Computed values

PtNi<sub>4</sub>Zn [Cmmm], non-spin-polarized; PBEsol; a-axis lattice constant: 3.611 Å; cell parameter along the b axis: 10.64 Å; lattice constant c: 3.615 Å; theoretical density: 11.85 g/cc; average nearest-neighbor distance: 2.467 Å
t-Te; PBEsol; lowest zone-centre optic mode frequency (negative when imaginary): 80.20 cm-1